First-principles data

a homonuclear pair of neutral oxygen atoms in isolation (lowest-lying state found, measured from the free-atom dissociation limit) was studied in scalar-relativistic ωB97M-V (remark: not checked against measurements), where its interaction energy ΔE_int at 0.8 Å equals 14.09 eV, its interaction energy ΔE_int at 0.9 Å equals 2.722 eV, its interaction energy ΔE_int at 1 Å equals -2.654 eV and its interaction energy ΔE_int at 1.1 Å equals -4.839 eV.

Within scalar-relativistic CCSD(T), a single gas-phase pair of neutral La and Hg atoms (lowest-lying state found, measured from the free-atom dissociation limit) (remark: not checked against measurements) is found to have an interaction energy ΔE_int at 2.8 Å of 0.221 eV and an interaction energy ΔE_int at 3 Å of 0.065 eV.

a single gas-phase pair of neutral V and Cd atoms (lowest-lying state found, measured from the free-atom dissociation limit) was studied in scalar-relativistic ωB97M-V (remark: not checked against measurements), where its interaction energy ΔE_int at 2 Å equals 2.977 eV, its interaction energy ΔE_int at 2.2 Å equals 1.164 eV, its interaction energy ΔE_int at 2.4 Å equals 0.324 eV and its interaction energy ΔE_int at 2.6 Å equals -0.026 eV.

an isolated pair of neutral F and In atoms (lowest electronic state found, relative to the separate atoms) was studied in scalar-relativistic PBE0 (remark: not checked against measurements), where its interaction energy ΔE_int at 0.5 Å equals 883.2 eV, its interaction energy ΔE_int at 0.6 Å equals 492.5 eV, its interaction energy ΔE_int at 0.7 Å equals 289.0 eV, its interaction energy ΔE_int at 0.8 Å equals 176.5 eV, its interaction energy ΔE_int at 0.9 Å equals 111.1 eV and its interaction energy ΔE_int at 1 Å equals 70.55 eV.

Within scalar-relativistic ωB97M-V, a single gas-phase pair of neutral Cl and Te atoms (lowest-lying state found, measured from the free-atom dissociation limit) (remark: not checked against measurements) is found to have an interaction energy ΔE_int at 0.25 Å of 9224.7 eV, an interaction energy ΔE_int at 0.3 Å of 6155.8 eV, an interaction energy ΔE_int at 0.35 Å of 4169.9 eV, an interaction energy ΔE_int at 0.4 Å of 2928.7 eV, an interaction energy ΔE_int at 0.45 Å of 2129.9 eV and an interaction energy ΔE_int at 0.5 Å of 1596.8 eV.

Within scalar-relativistic r2SCAN, a single gas-phase pair of neutral B and Mo atoms (lowest-lying state found, measured from the free-atom dissociation limit) (remark: not checked against measurements) is found to have an interaction energy ΔE_int at 1.5 Å of -0.130 eV and an interaction energy ΔE_int at 1.6 Å of -1.287 eV.

a single gas-phase pair of neutral H and Mo atoms (lowest-lying state found, measured from the free-atom dissociation limit) was studied in scalar-relativistic CCSD(T) (remark: not checked against measurements), where its interaction energy ΔE_int at 0.07 Å equals 5011.1 eV, its interaction energy ΔE_int at 0.1 Å equals 2934.2 eV, its interaction energy ΔE_int at 0.125 Å equals 2036.3 eV, its interaction energy ΔE_int at 0.15 Å equals 1477.9 eV, its interaction energy ΔE_int at 0.2 Å equals 861.0 eV and its interaction energy ΔE_int at 0.25 Å equals 557.2 eV.

a single gas-phase pair of neutral Ga and Hf atoms (lowest-lying state found, measured from the free-atom dissociation limit) was studied in scalar-relativistic Hartree-Fock (remark: not checked against measurements; lacks spin-orbit coupling, which matters here), where its interaction energy ΔE_int at 1.6 Å equals 14.68 eV, its interaction energy ΔE_int at 1.8 Å equals 7.030 eV, its interaction energy ΔE_int at 2 Å equals 2.859 eV, its interaction energy ΔE_int at 2.2 Å equals 0.784 eV and its interaction energy ΔE_int at 2.4 Å equals -0.229 eV.

Within scalar-relativistic MP2, a single gas-phase pair of neutral V and Zn atoms (lowest-lying state found, measured from the free-atom dissociation limit) (remark: not checked against measurements) is found to have an interaction energy ΔE_int at 2.2 Å of 0.182 eV and an interaction energy ΔE_int at 2.4 Å of -0.201 eV.

Within scalar-relativistic Hartree-Fock, a single gas-phase pair of neutral Ne and Ir atoms (lowest-lying state found, measured from the free-atom dissociation limit) (remark: not checked against measurements) is found to have an interaction energy ΔE_int at 0.25 Å of 7371.2 eV, an interaction energy ΔE_int at 0.3 Å of 4714.3 eV, an interaction energy ΔE_int at 0.35 Å of 3146.8 eV, an interaction energy ΔE_int at 0.4 Å of 2188.6 eV, an interaction energy ΔE_int at 0.45 Å of 1567.2 eV and an interaction energy ΔE_int at 0.5 Å of 1139.8 eV.

Within scalar-relativistic r2SCAN, an isolated pair of neutral N and Al atoms (lowest electronic state found, relative to the separate atoms) (remark: not checked against measurements) is found to have an interaction energy ΔE_int at 0.07 Å of 11769.8 eV, an interaction energy ΔE_int at 0.1 Å of 6982.9 eV, an interaction energy ΔE_int at 0.125 Å of 4903.7 eV, an interaction energy ΔE_int at 0.15 Å of 3621.9 eV, an interaction energy ΔE_int at 0.2 Å of 2195.0 eV and an interaction energy ΔE_int at 0.25 Å of 1441.5 eV.

an isolated pair of neutral N and Br atoms (lowest electronic state found, relative to the separate atoms) was studied in scalar-relativistic PBE0 (remark: not checked against measurements), where its interaction energy ΔE_int at 0.125 Å equals 11489.0 eV, its interaction energy ΔE_int at 0.15 Å equals 8269.1 eV, its interaction energy ΔE_int at 0.2 Å equals 4749.6 eV, its interaction energy ΔE_int at 0.25 Å equals 3045.1 eV, its interaction energy ΔE_int at 0.3 Å equals 2064.8 eV and its interaction energy ΔE_int at 0.35 Å equals 1412.4 eV.

Within scalar-relativistic LDA, a single gas-phase pair of neutral Sr and Sn atoms (lowest-lying state found, measured from the free-atom dissociation limit) (remark: not checked against measurements) is found to have an interaction energy ΔE_int at 1.3 Å of 70.30 eV, an interaction energy ΔE_int at 1.4 Å of 48.27 eV, an interaction energy ΔE_int at 1.5 Å of 33.12 eV, an interaction energy ΔE_int at 1.6 Å of 22.69 eV, an interaction energy ΔE_int at 1.8 Å of 10.52 eV and an interaction energy ΔE_int at 2 Å of 4.694 eV.

a single gas-phase pair of neutral B and Cr atoms (lowest-lying state found, measured from the free-atom dissociation limit) was studied in scalar-relativistic Hartree-Fock (remark: not checked against measurements), where its interaction energy ΔE_int at 0.1 Å equals 8775.3 eV, its interaction energy ΔE_int at 0.125 Å equals 6156.9 eV, its interaction energy ΔE_int at 0.15 Å equals 4533.0 eV, its interaction energy ΔE_int at 0.2 Å equals 2656.6 eV, its interaction energy ΔE_int at 0.25 Å equals 1656.5 eV and its interaction energy ΔE_int at 0.3 Å equals 1086.9 eV.

a single gas-phase pair of neutral Mg and K atoms (lowest-lying state found, measured from the free-atom dissociation limit) was studied in scalar-relativistic PBE0 (remark: not checked against measurements), where its interaction energy ΔE_int at 0.4 Å equals 1094.4 eV, its interaction energy ΔE_int at 0.45 Å equals 800.8 eV, its interaction energy ΔE_int at 0.5 Å equals 590.1 eV, its interaction energy ΔE_int at 0.6 Å equals 340.7 eV, its interaction energy ΔE_int at 0.7 Å equals 213.0 eV and its interaction energy ΔE_int at 0.8 Å equals 143.0 eV.

Within scalar-relativistic LDA, an isolated pair of neutral Fe and Kr atoms (lowest electronic state found, relative to the separate atoms) (remark: not checked against measurements) is found to have an interaction energy ΔE_int at 0.6 Å of 851.6 eV, an interaction energy ΔE_int at 0.7 Å of 500.0 eV, an interaction energy ΔE_int at 0.8 Å of 296.4 eV, an interaction energy ΔE_int at 0.9 Å of 176.0 eV, an interaction energy ΔE_int at 1 Å of 109.2 eV and an interaction energy ΔE_int at 1.1 Å of 68.67 eV.